Computed values

MACE-MPA-0 (machine-learned potential) gives Co4Pd4Ni (I4/mmm) a shear modulus (Hill average) of 78.40 GPa, a Young's modulus (Hill average) of 204.5 GPa, an elastic constant C11 of 281.4 GPa, an elastic constant C12 of 89.61 GPa, an elastic constant C13 of 144.8 GPa and an elastic constant C33 of 248.9 GPa.

SevenNet-l3i5 (machine-learned potential) predicts that LuCu6S8 (Fm-3m) has a shear modulus (Hill average) of 8.13 GPa, a Young's modulus (Hill average) of 23.53 GPa, an elastic constant C11 of 86.47 GPa, an elastic constant C12 of 66.75 GPa, an elastic constant C44 of 7.15 GPa and a Poisson's ratio (Hill average) of 0.447.

PET-MAD-S 1.6 (machine-learned potential) predicts that cubic Cs3RhH6 (Fm-3m) has a shear modulus (Hill average) of 16.25 GPa, a Young's modulus (Hill average) of 39.84 GPa, a Poisson's ratio (Hill average) of 0.226, a longitudinal speed of sound in a polycrystal of 3.191 km/s, a transverse speed of sound in a polycrystal of 1.900 km/s and an elastic Debye temperature of 235.8 K.

DFT-LDA gives monoclinic SnS (tin monosulfide) (P21/m) a shear modulus (Hill average) of 20.74 GPa, a Young's modulus (Hill average) of 54.91 GPa and a Poisson's ratio (Hill average) of 0.324. When SnS (Pnma) is measured, the shear modulus is 14.5 GPa (ultrasonic pulse echo), the Young's modulus is 39.6 GPa (ultrasonic pulse echo) and the Poisson's ratio is 0.37 (ultrasonic pulse echo).

SevenNet-0 (machine-learned potential) gives monoclinic Fe4PtNi5 (C2/m) a shear modulus (Hill average) of 52.96 GPa, a Young's modulus (Hill average) of 142.3 GPa, a Poisson's ratio (Hill average) of 0.344, a longitudinal speed of sound in a polycrystal of 4.685 km/s, a transverse speed of sound in a polycrystal of 2.285 km/s and an elastic Debye temperature of 337.1 K.

EAM (force field) predicts that tetragonal Co4Ni3 (I4/mmm) has a shear modulus (Hill average) of 71.95 GPa, a Young's modulus (Hill average) of 190.4 GPa, an elastic constant C11 of 303.9 GPa, an elastic constant C12 of 81.15 GPa, an elastic constant C13 of 153.8 GPa and an elastic constant C33 of 227.5 GPa.

PET-OMat-S (machine-learned potential) gives ZrFe2Sn (Fm-3m) a shear modulus (Hill average) of 96.80 GPa, a Young's modulus (Hill average) of 238.8 GPa, an elastic constant C11 of 283.4 GPa, an elastic constant C12 of 82.53 GPa, an elastic constant C44 of 94.43 GPa and a Poisson's ratio (Hill average) of 0.234.

PET-MAD-S 1.6 (machine-learned potential) predicts that monoclinic Ag2CuSiSTe3 (Cm) has a shear modulus (Hill average) of 16.13 GPa, a Young's modulus (Hill average) of 43.81 GPa, a Poisson's ratio (Hill average) of 0.358, a longitudinal speed of sound in a polycrystal of 3.583 km/s, a transverse speed of sound in a polycrystal of 1.683 km/s and an elastic Debye temperature of 189.6 K.

MACE-MPA-0 (machine-learned potential) gives rhombohedral GeSi12C (R3m) a shear modulus (Hill average) of 45.49 GPa, a Young's modulus (Hill average) of 116.3 GPa, an elastic constant C11 of 154.9 GPa, an elastic constant C12 of 57.22 GPa, an elastic constant C13 of 47.41 GPa and an elastic constant C33 of 175.6 GPa.

SevenNet-l3i5 (machine-learned potential) predicts that trigonal Ca2OF2 (P-3m1) has a shear modulus (Hill average) of 37.04 GPa, a Young's modulus (Hill average) of 96.41 GPa, an elastic constant C11 of 142.3 GPa, an elastic constant C12 of 73.52 GPa, an elastic constant C13 of 54.71 GPa and an elastic constant C33 of 98.18 GPa.

PET-OMAD-S (machine-learned potential) predicts that rhombohedral Cd3Sn2S3Te2 (R3m) has a shear modulus (Hill average) of 22.15 GPa, a Young's modulus (Hill average) of 59.08 GPa, a Poisson's ratio (Hill average) of 0.334, a longitudinal speed of sound in a polycrystal of 3.719 km/s, a transverse speed of sound in a polycrystal of 1.859 km/s and an elastic Debye temperature of 215.3 K.

MACE-MPA-0 (machine-learned potential) gives Hf2Ti2Ge3 (C2/m) a shear modulus (Hill average) of 57.37 GPa, a Young's modulus (Hill average) of 150.7 GPa, a Poisson's ratio (Hill average) of 0.313, a longitudinal speed of sound in a polycrystal of 4.843 km/s, a transverse speed of sound in a polycrystal of 2.525 km/s and an elastic Debye temperature of 322.9 K.